DFT results

transition-state theory on optB88-vdW//r2SCAN+rVV10 run on clean W(110), reaction Ru(EtCp)2 → C14H17Ru* + H* (by C-H scission; Ru(EtCp)2 = bis(ethylcyclopentadienyl)ruthenium) at a full inhibitor layer of butanethiol (bound by BuSH → C4H9S* + ½ H2; 6.1 per nm²), less one molecule per cell,, 1.48 nm² supercell, gas pressure 10 Pa (remark: not checked against measurements; an unconfirmed saddle; assumes that the H is carried off; the reference layer relaxed to a lower form; with estimated vibrations) finished: log10 of the site-normalized net reaction rate in s⁻¹ at 150 °C, with competing channels neglected = -7.9, log10 of the site-normalized net reaction rate in s⁻¹ at 250 °C, with competing channels neglected = -6.8, log10 of the site-normalized net reaction rate in s⁻¹ at 350 °C, with competing channels neglected = -5.9
transition-state theory on rev-vdW-DF2//r2SCAN+rVV10 run on clean Ru(0001), reaction Co(CO)3(NO) → Co(CO)3* + NO* at a full inhibitor layer of (dimethylamino)trimethylsilane (bound by SiMe3(NMe2) → SiC5H14N* + ½ H2; 1.9 per nm²), 1.57 nm² supercell, gas pressure 10 Pa (remark: not checked against measurements; from a constrained structure, not a true saddle; the inhibitors move aside, over an unknown barrier; the rate leaves out the wait in a deeper state, so may be far too fast; the top may be a constrained point on the way into the layer; with estimated vibrations) finished: log10 of the site-normalized net reaction rate in s⁻¹ at 150 °C, with competing channels neglected = -8.9, log10 of the site-normalized net reaction rate in s⁻¹ at 250 °C, with competing channels neglected = -7.4, log10 of the site-normalized net reaction rate in s⁻¹ at 350 °C, with competing channels neglected = -6.3
transition-state theory on rev-vdW-DF2//r2SCAN+rVV10 run on amorphous HfO2 with 6.7 OH per nm², reaction C11H19O2* + H2O → Hthd + OH* at a full inhibitor layer of 2,2,6,6-tetramethyl-3,5-heptanedione (enol) (bound by Hthd + OH* → C11H19O2* + H2O; 1.7 per nm²), 1.19 nm² cell, gas at 10 Pa (remark: r2SCAN+rVV10 missed its lab check on layers' densities and losses; crowded by its periodic images; one patch of a glass that a learned potential made) finished: log10 of the site-normalized net reaction rate in s⁻¹ at 150 °C, with competing channels neglected = -10.0, log10 of the site-normalized net reaction rate in s⁻¹ at 250 °C, with competing channels neglected = -7.9, log10 of the site-normalized net reaction rate in s⁻¹ at 350 °C, with competing channels neglected = -6.5, log10 of the site-normalized net reaction rate in s⁻¹ at 450 °C, with competing channels neglected = -5.5
transition-state theory on optB88-vdW//r2SCAN+rVV10 run on clean Cu(111), reaction HfI4 → HfI3* + I* at a full inhibitor layer of butylphosphonic acid (bound by BuPO3H2 → PC4H10O3* + ½ H2; 5.4 per nm²), less one molecule per cell,, 1.48 nm² supercell, gas pressure 10 Pa (remark: not checked against measurements; a lower path may exist; from a constrained structure, not a true saddle; the inhibitors move aside, over an unknown barrier; the reference layer relaxed to a lower form; the top may be a constrained point on the way into the layer; with estimated vibrations) finished: log10 of the site-normalized net reaction rate in s⁻¹ at 150 °C, with competing channels neglected = -25.9, log10 of the site-normalized net reaction rate in s⁻¹ at 250 °C, with competing channels neglected = -21.3, log10 of the site-normalized net reaction rate in s⁻¹ at 350 °C, with competing channels neglected = -18.2
transition-state theory on optB88-vdW//r2SCAN+rVV10 run on TiN(100) (clean surface), reaction [C2H3O2]* + Ru(cymene)(chd) → [C2H3O2]Ru(cymene)* + chd (Ru(cymene)(chd) = (1,3-cyclohexadiene)(p-cymene)ruthenium) at a full inhibitor layer of acetic acid (bound by AcOH → C2H3O2* + ½ H2; 5.6 per nm²), less one molecule per cell,, 1.78 nm² supercell, gas pressure 10 Pa (remark: not checked against measurements; a higher saddle may lie on the way; a spectator ligand has slipped on or left its metal; from a constrained structure, not a true saddle; with estimated vibrations) finished: log10 of the site-normalized net reaction rate in s⁻¹ at 150 °C, with competing channels neglected = -32.1, log10 of the site-normalized net reaction rate in s⁻¹ at 250 °C, with competing channels neglected = -26.4, log10 of the site-normalized net reaction rate in s⁻¹ at 350 °C, with competing channels neglected = -22.6
transition-state theory on HSE06-D3(BJ)//r2SCAN+rVV10 run on amorphous SiO2 with 4.1 OH per 100 Å² of surface, reaction O-H* + SiH2I2 → O-SiH2I* + HI at a full inhibitor layer of (dimethylamino)trimethylsilane (bound by SiMe3(NMe2) + H* → SiC3H9* + C2H7N; 2.8 per nm²), less one molecule per cell,, 1.45 nm² supercell, gas pressure 10 Pa (remark: not checked against measurements; from a constrained structure, not a true saddle; one patch of a glass that a learned potential made; the slab has a lower form; with estimated vibrations) finished: log10 of the site-normalized net reaction rate in s⁻¹ at 250 °C, with competing channels neglected = -4.0, log10 of the site-normalized net reaction rate in s⁻¹ at 400 °C, with competing channels neglected = -3.3, log10 of the site-normalized net reaction rate in s⁻¹ at 550 °C, with competing channels neglected = -2.9